DFT results

HSE gives substitutional Au on the Al site in Heusler TiCu₂Al (site fraction 1/8) an average DOS within approximately ±0.4 eV of the Fermi level of 0.278 states/eV per atom.

r²SCAN+rVV10 gives substitutional O on the N site in hexagonal ZnPbTi₄N₂ in P-6m2 (25% O doping) an average DOS within approximately ±0.4 eV of the Fermi level of 0.597 states/eV per atom.

WC gives a neutral H interstitial in Ni3Cu2Al in P-3 (36-atom cell) an average DOS within approximately ±0.4 eV of the Fermi level of 0.812 states/eV per atom.

GGA-PBEsol gives substitutional Fe on the Pt site in tetragonal PtNiAl₂ in I-4m2 (site fraction 1/9) an average DOS within approximately ±0.4 eV of the Fermi level of 0.342 states/eV per atom, a spin polarization P close to the Fermi level of -19.51 %, a net spin magnetisation per cell of 1.951 μB and a largest single-site spin moment (m_max) of 1.810 μB.

r²SCAN predicts that substitutional Pd on the Ni site (12-fold site) in trigonal Ti₅Ni₇ in P-3m1 (site fraction 1/21) has an average DOS within approximately ±0.4 eV of the Fermi level of 1.167 states/eV per atom.

MGGAC predicts that monoclinic Ag₈In₂Sn in C2/m has an average DOS within approximately ±0.4 eV of the Fermi level of 0.268 states/eV per atom.

r²SCAN predicts that orthorhombic Rh₆CuAl₅ in Cmmm has an average DOS within approximately ±0.4 eV of the Fermi level of 0.257 states/eV per atom.

r²SCAN+SOC predicts that S substituting for Te (site 1 of 2) in Sc5BiTe4 in C2/m (1 in 12) has an average DOS within approximately ±0.4 eV of the Fermi level of 0.577 states/eV per atom.

r²SCAN gives substitutional Mg on the Ag site in tetragonal Ca₃Pd₂Ag in P4/mmm (site fraction 1/4) an average DOS within approximately ±0.4 eV of the Fermi level of 0.385 states/eV per atom.

HSE gives a neutral Hf-on-Ti antisite in HfTiNi4 in F-43m (24-atom cell) an average DOS within approximately ±0.4 eV of the Fermi level of 0.551 states/eV per atom.

r²SCAN predicts that tetragonal Y₂TiInN in P4/mmm has an average DOS within approximately ±0.4 eV of the Fermi level of 0.405 states/eV per atom, a spin polarization P close to the Fermi level of 11.22 % and a largest single-site spin moment (m_max) of 0.957 μB.

HSE predicts that a neutral H interstitial in Ag3Zn4Al4 in P-1 (33-atom cell) has an average DOS within approximately ±0.4 eV of the Fermi level of 0.246 states/eV per atom.

HSE gives substitutional Ag on the Zn site in monoclinic LaPt₂Zn₂ in P2/m (site fraction 1/12) an average DOS within approximately ±0.4 eV of the Fermi level of 0.381 states/eV per atom.

r²SCAN gives trigonal Nb₂CSe₂ in P-3m1 an average DOS within approximately ±0.4 eV of the Fermi level of 0.226 states/eV per atom.

HSE gives substitutional Zn on the Ag site in monoclinic AgGa₂Al₅ in C2/m (site fraction 1/4) an average DOS within approximately ±0.4 eV of the Fermi level of 0.303 states/eV per atom.

MS0 predicts that substitutional P on the As site in tetragonal Pt₅ZnAs in P4/mmm (site fraction 1/4) has an average DOS within approximately ±0.4 eV of the Fermi level of 0.434 states/eV per atom.